r²SCAN+rVV10 gives a free-standing (110) film of 6 cation layers cut from rutile (P42/mnm) TiO2 (2×1 cell, bare, doped with 1 Ta for Ti and 1 N for O per 38 Å² cell, dopants in the outermost cation layer) (remark: not checked against measurements) a mean effective coordination number of Ta of 5.8, a mean bond length of Ta of 1.971 Å, a mean Bader charge of Ta of 2.94 e, a mean number of cations bound to N of 3, a mean bond length of N of 1.910 Å and a mean Bader charge of N of -1.34 e.